Q: What does PBE0-D3(BJ)//ωB97X-D3(BJ) give for the reactant complex of the gas-phase protolysis Ru(OH)2Cl2 + H2O → Ru(OH)3Cl + HCl (singlet) (remark: not checked against measurements)?
A: The ΔH_298 with respect to the isolated reactants is -89.7 kJ/mol.